DFT results

Q: What does r2SCAN-D4//ωB97X-D3(BJ) give for the gas-phase dissociative ionization e⁻ + GaMe(nPr) → GaMe⁺ + nPr + 2 e⁻ (remark: not checked against measurements)?
A: The thermochemical threshold at 0 K is 8.95 eV.

Q: What does PBEsol on rescaled r2SCAN geometries give for a F interstitial defect (Fᵢ) in trinickel silicide (Ni₃Si) (space group Pm-3m, cubic) (most stable site, F next to 1 Si and 3 Ni, F taken from HF with release of H2) (remark: not checked against measurements)?
A: The solution energy E_sol excluding zero-point energy is 4.76 eV and the zero-point-corrected dissolution energy (zero-point term from r²SCAN) is 4.73 eV.

Task: estimate the DD-r2SCAN result for a B interstitial defect (Bᵢ) in zinc-blende SiGe (an ordered alloy, in its lowest form at each charge) (remark: not checked against measurements).
Answer: lowest diagonal component of the elastic dipole tensor in its principal axes, for charge state -1 and a Fermi level at the valence band edge (positive if it swells the crystal) -7.2 eV, intermediate principal component of the defect elastic dipole in charge state -1, Fermi energy at the valence-band maximum, positive for a defect that expands the host -5.4 eV and most positive principal value of the elastic dipole tensor for charge state -1, Fermi level pinned at the VBM (positive for an expansive defect) 17.6 eV

Q: What does rev-vdW-DF2//r2SCAN+rVV10 give for Sb(OEt)3 adsorbed on hydroxylated α-Al2O3(0001), with 15.3 bridging OH per nm² (coverage 0.73 per nm², intact) (remark: not checked against measurements)?
A: The energy of adsorption, negative when adsorption is favorable is -1.27 eV.

Q: What does HSE06 on r2SCAN geometries give for interstitial Sn in amorphous Al₂O₃ (Fermi level at mid-gap) (remark: not checked against measurements; a learned potential made the glass)?
A: The minimum-energy charge state q is 2 e.

Q: What does r2SCAN-D4//ωB97X-D3(BJ) give for the gas-phase dissociation HfCp2(OMe) → HfCp(OMe) + Cp (remark: not checked against measurements)?
A: The D_0 is 4.37 eV.

Task: estimate the transition-state theory on rev-vdW-DF2//r2SCAN+rVV10 result for the reaction O-H* + HfI4 → O-HfI3* + HI at a full inhibitor layer of (dimethylamino)trimethylsilane (bound by SiMe3(NMe2) + H* → SiC3H9* + C2H7N; 2.5 per nm²), less one molecule per cell, on amorphous HfO₂ surface bearing 6.7 OH groups per nm² (1.19 nm² cell, gas at 10 Pa) (remark: not checked against measurements; one patch of a glass that a learned potential made; the rate leaves out the wait in a deeper state, so may be far too fast; with estimated vibrations).
Answer: Arrhenius-form activation energy for release of the gaseous product from the surface at 250 °C 0.39 eV and log10 of the desorption rate constant of the gaseous product in s⁻¹ at 250 °C 11.7

Task: estimate the r2SCAN+rVV10//rev-vdW-DF2 result for the surface reaction *HCl → *Cl + *H on the Mo(110) surface already carrying 8.9 chlorine atoms per nm² (1.12 nm² cell) (remark: not checked against measurements; the layer rearranges into a higher form than its reference, and a lower one may exist).
Answer: ΔE_rxn (species adsorbed separately) -0.94 eV

Q: What does PBEsol at r2SCAN's lattice give for a substitutional B impurity at the Si site adjacent to a H interstitial defect (B_Si–Hᵢ) in alpha-quartz silica (space group P3₂21, trigonal) (charge 0, C1 symmetry, local vibrational mode: the highest of 7, mainly a stretch of O-H)?
A: The vibrational frequency in the harmonic approximation is 3543 1/cm.

Q: What does harmonic transition-state theory on RPBE//rev-vdW-DF2 give for the reaction O2* → 2 O* on Ru(0001) precovered with 1.3 (Cp) per nm² (1.59 nm² cell) (remark: any barrier to entering the layer is left out)?
A: The log10 of the reactive sticking coefficient at 300 °C, neglecting site blocking by the layer is 0.0.

Q: What does r2SCAN+rVV10 give for the reaction ZrBr* + 3 F* → Zr vacancy + ZrF3Br(g) at a top Zr atom (originally bonded to 6 F) on β-ZrF4(100) (1.54 nm² cell) (remark: not checked against measurements)?
A: The E_des(etch product) is 3.39 eV.

Task: estimate the rev-vdW-DF2 result for Ti(CH₃)(NH₂)Cl₃ on the mixed nitrogen/titanium-terminated TiN (100) surface.
Answer: Ti–N bond length in the adsorbate 2.08 Å

Task: estimate the r2SCAN meta-GGA result for the S_Si substitutional defect at the (113) twin boundary in C54-type TiSi₂ (one solute atom per 0.72 nm², with a the shortest axis and c the longest) (remark: not checked against measurements; the fracture surfaces are metastable).
Answer: change in ideal work of separation per segregant atom, Rice-Wang thermodynamic model, segregant remaining at its as-fractured site (negative if embrittling) -1.29 eV, change in work of separation per unit area (solute left in its as-cleaved position) -0.29 J m-2 and surface segregation energy from a substitutional site in bulk TiSi₂, solute left at its as-cleaved site (negative if bound) -1.61 eV

Q: What does RPBE on r2SCAN geometries give for arsenic on the tungsten sublattice at the γus configuration for (110) slip by 1/2[1-11] in tungsten (W) (space group Im-3m, cubic) (remark: not checked against measurements)?
A: The segregation energy at the site closest to the fault plane (negative = bound) is -1.119 eV.

Task: estimate the PBEsol ΔSCF on r2SCAN+rVV10 geometries result for a surface P atom (bonded to 3 In, and to Cl of the adsorbate; 0.4 Å below the adsorbate-free surface's top heavy atom) beside reacted Cl2 (split into Cl (on In) and Cl (on P)) on clean (110)-oriented InP surface (coverage 0.68 per nm²) (remark: its lab check passed, but had no case like this; other products may be lower).
Answer: P 2p3/2 core-level binding energy (CLBE, from the surface's pre-adsorption vacuum level, aligned to one measured peak) 134.89 eV and P 2p3/2 binding energy shift relative to the substrate peak 1.38 eV

Q: What does HSE06 hybrid DFT give for Re_W in free-standing monolayer 2H-WSe₂ under 4% biaxial tensile strain (remark: such sites, shapes and spins missed their lab check)?
A: The net spin magnetic moment (q = -1) is 0.0 Bohr magnetons, the separation between the Re atom and its closest neighbour, Se, for q = -1 is 2.52 Å and the net Bader charge of Re in the -1 charge state is 0.73 e.